Computed values

When ZrPt7Si5Ge3 [Pm] is calculated with GGA-PBE, the electronic density of states near the Fermi level (within about 0.4 eV) is 0.316 states/eV per atom.

When CoCu3Al8 [C2] (+1.5% biaxial strain in the (001) plane, other dimensions held) is calculated with GGA-PBEsol, the electronic density of states near the Fermi level (within about 0.4 eV) is 0.406 states/eV per atom, the ΔE vs. the undeformed cell is 4.902 meV per atom and the mean in-plane stress (negative in compression) is 3.668 GPa.

When AlB5N3P3 [Amm2, no. 38] (at a pressure of 1.5 GPa) is calculated with WC (remark: doubtful), the electronic density of states near the Fermi level (within about 0.4 eV) is 0.132 states/eV per atom.

We ran GGA-PBE on HgPt2S3 [P-3m1, no. 164] (keeping the Pt2HgSe3 lattice) and found that its electronic density of states near the Fermi level (within about 0.4 eV) is 0.221 states/eV per atom.